First-principles data

PH<sub>3</sub> on an a-SiO<sub>2</sub> surface with an OH density of 4.1 nm⁻², coverage 0.69 per nm², intact by r2SCAN+rVV10 (remark: this method missed its lab check; one small patch, and a learned potential made the glass; the surface is metastable, as it has a lower form) → adsorption energy E<sub>ads</sub> (negative = exothermic) -0.48 eV
InGaZnO4 (P2/m), Hf on In's site next to a vacancy of In, Ga and Zn ordered in rows, charge -1, spin 1/2, on the In site with 6 O at a mean 2.19 Å and the In site with 6 O at a mean 2.19 Å, about C1 symmetry, nucleus: Ga with 5 O at 1.87 to 2.17 Å, 4.8 Å from the atom with the most spin by DD-PBE0 on HSE06 geometries → ⁶⁹Ga quadrupolar coupling constant C<sub>Q</sub> 8.48 MHz, Voronoi spin population of the atom 0.000 electrons
an isolated pair of neutral Sn and La atoms, lowest electronic state found, classical scattering by the repulsive part of the potential, Sn striking La at rest, by laboratory energy by scalar-relativistic r2SCAN (remark: not checked against measurements) → nuclear stopping cross section per target atom at a projectile energy of 185 eV 558 eV Å², nuclear stopping cross section per target atom at a projectile energy of 556 eV 1040 eV Å², nuclear stopping cross section per target atom at a projectile energy of 1855 eV 1940 eV Å², nuclear stopping cross section per target atom at a projectile energy of 5564 eV 3120 eV Å²
CHCHCHCHC* → CCHCHCHC* + H* on Ru(10-11) by r2SCAN+rVV10//rev-vdW-DF2 (remark: not checked against measurements) → energy of reaction with all species adsorbed separately -0.36 eV
amorphous HfO<sub>2</sub> surface bearing 6.7 OH groups per nm², reaction O-H* + HfCl4 → O-HfCl3* + HCl at a full inhibitor layer of 2,2,6,6-tetramethyl-3,5-heptanedione (enol) (bound by Hthd + OH* → C11H19O2* + H2O; 1.7 per nm²), 1.19 nm² cell, gas at 10 Pa by transition-state theory on HSE06-D3(BJ)//r2SCAN+rVV10 (remark: not checked against measurements; a surface atom is drawn up, over an unknown barrier; an unconfirmed saddle; one patch of a glass that a learned potential made; with estimated vibrations) → log10 of the site-normalised net rate (s⁻¹) at 150 °C, parallel reactions not considered -6.2, log10 of the site-normalised net rate (s⁻¹) at 250 °C, parallel reactions not considered -5.2, log10 of the site-normalised net rate (s⁻¹) at 350 °C, parallel reactions not considered -4.6
V_O near the a-Al<sub>2</sub>O<sub>3</sub>/a-SiO<sub>2</sub> interface, 3.1 Å into the amorphous SiO2 from interface 1, at a site bonded to 2 Si by HSE06 (remark: one site in one model) → spin-only total magnetic moment of the supercell, charge state +1 1 Bohr magnetons, shortest distance between Si atoms on opposite sides of the vacancy, charge state +1 4.15 Å, Hirshfeld spin moment of the Si atom carrying the most spin, charge state +1 0.67 Bohr magnetons
bare TiN(100), surface N atom (bonded to 5 Ti, and to Mo of the adsorbate; 0.1 Å above the adsorbate-free surface's top heavy atom) beside intact adsorbed MoCl5, coverage 0.86 per nm² by RPBE ΔSCF on r2SCAN+rVV10 geometries (remark: its lab check passed, but had no case like this; may be in another magnetic state) → N 1s core-level binding energy (CLBE, Fermi-level reference, aligned to one measured peak) 397.24 eV, N 1s binding energy shift relative to the substrate peak 0.02 eV
otherwise H-covered Si(001)-(2×1) with SB steps (rebonded), reaction B(CH3)3(g) → B(CH3)2* + CH3* (dissociative adsorption) at two neighbouring rebonded atoms at a step's foot (bare Si and bare Si), 4.73 nm² cell by transition-state theory on HSE06-D3(BJ)//r2SCAN+rVV10 (remark: r2SCAN+rVV10 missed its lab check on barriers) → log10(k/s⁻¹) from the adsorbed state at 800 °C 11.7, log10(k/s⁻¹) from the adsorbed state at 1000 °C 11.8